{"compound": "SiBr4 adsorbate on the clean (111) surface of rhodium", "system": "coverage 1.01 × 10¹⁴ cm⁻², molecular state", "method": "rev-vdW-DF2", "remark": "the same calculation in r2SCAN+rVV10 missed its lab check; at best metastable, as a reacted form is lower in r2SCAN+rVV10", "E_ads (negative for stable adsorption) [eV]": -1.00}
{"compound": "bare amorphous InGaZnO4", "system": "etch step CHF3(g) → CHF2 (on 1 O) + F (on 1 Ga) (CHF3 breaking its C-F bond), 1.16 nm² cell", "method": "r2SCAN+rVV10", "remark": "not checked against measurements; a lower path may exist; one patch of a glass that a learned potential made", "activation energy from the adsorbed state [eV]": 1.92, "transition-state energy relative to the separated reactants [eV]": 1.17, "barrier height for the reverse reaction [eV]": 3.15}